First-principles data

Calculations on an O atom (bonded to 2 In, 1 Ga and 1 Zn; 3.42 Å from the defect) at an O vacancy (charge 0; the missing O was bonded to 2 In and 1 Zn; nearest metals Zn at 1.7 Å, In at 1.8 Å, In at 2.2 Å, Zn at 2.7 Å and Zn at 3.1 Å) in amorphous form of InGaZnO4 with DFT-r2SCAN (remark: not checked against measurements; a learned potential made the glass; with the core hole its sign may differ) yield an initial-state O 1s binding-energy shift (relative to its element's mean in the defect-free film) of 0.17 eV and an initial-state O 1s binding-energy shift (relative to the same atom without the defect) of 0.06 eV.
Calculations on off-center H on Si's site in titanium disilicide (Cmcm) (the 4c Si site whose nearest neighbor is Si at 2.51 Å) with DFT-r2SCAN (remark: not checked against measurements) yield a formation energy relative to that of H's most stable site (extreme Ti-rich limit, where a native defect costs no energy) of 0.46 eV, a formation energy relative to that of H's most stable site (extreme Si-rich limit, where a native defect costs no energy) of 1.03 eV and a formation energy relative to that of H's most stable site (chemical potentials midway between their two extremes) of 0.46 eV.
Calculations on the ligand-exchange pathway from MoO2F2 + Si2H6 to MoH(O)2F + SiH3SiH2F in the gas phase with PBE0-D3(BJ)//ωB97X-D3(BJ) (remark: not checked against measurements) yield a reaction enthalpy at 298 K of 14.4 kJ/mol.
Calculations on an O atom (bonded to 1 Ga and 2 Zn; 2.71 Å from the defect) at interstitial H (charge +1; as a hydroxyl; nearest metals Zn at 2.2 Å, Zn at 2.4 Å, Ga at 2.4 Å, Zn at 2.5 Å and Zn at 2.5 Å) in amorphous oxide with a metal composition of In:Ga:Zn = 1:3:2 with LAK on r²SCAN geometries (remark: such values missed their lab check; a learned potential made the glass) yield a quadrupole coupling C_Q of ¹⁷O of 3.96 MHz.
Calculations on cleavage through a sheet of Hf on Cu sites in the (111) plane of copper (Fm-3m) (4.52 Hf per nm² or 1 per 4 primitive cells of the plane, neutral cell, cut between atomic planes 2.06 Å apart) with DFT-r2SCAN (remark: this method missed its lab check) yield a change in the relaxed work of separation per Hf atom (its segregation energy from the crystal to the new surface, negative if it embrittles) of -0.51 eV and a relative change in the relaxed work of separation (from the pure crystal's) of -11.7 %.
Calculations on the aqueous cleavage of the Si-O bond of Si(C2H5)(OH)2-OSiH3 (a cluster model of a low-k film or a silane's monolayer) by water (3 further explicit waters, in pure water, associative path) with B3LYP-D4/C-PCM (remark: this method missed its lab check) yield a Gibbs energy rise at 25 °C (between the two points that set ωB97M-V's barrier) of 116.4 kJ/mol.
Calculations on the reaction O-H* + Ru(tmm)(CO)3 → O-Ru(CO)3(tmm·H)* (Ru(tmm)(CO)3 = tricarbonyl(trimethylenemethane)ruthenium) at a full inhibitor layer of ethanol (bound by EtOH + OH* → C2H5O* + H2O; 5.4 per nm²), less one molecule per cell, on a-Al2O3 (7.2 OH/nm²) (1.11 nm² cell, gas at 10 Pa) with transition-state theory on rev-vdW-DF2//r²SCAN+rVV10 (remark: not checked against measurements; one patch of a glass that a learned potential made; the product can fall back, so it assumes a further step that takes 1 s; the slab has a lower form; with estimated vibrations) yield a log10 of the net rate per site in s⁻¹, ignoring competing reactions (150 °C) of -34.8, a log10 of the net rate per site in s⁻¹, ignoring competing reactions (250 °C) of -30.8 and a log10 of the net rate per site in s⁻¹, ignoring competing reactions (350 °C) of -28.1.
With r²SCAN+rVV10, we obtain for an O atom (in OH; bonded to H, and to Si of the surface) of reacted atomic O (turned into OH (with H from the slab, on Si)) on fully H-covered 4H-SiC(0001) (one adatom on each surface Si site) (coverage 1.02 per nm²) (remark: other products may be lower) a bond length O-H of 0.96 Å, a bond length O-Si (to the surface) of 1.64 Å and a height above the adsorbate-free surface's top heavy atom of 1.6 Å.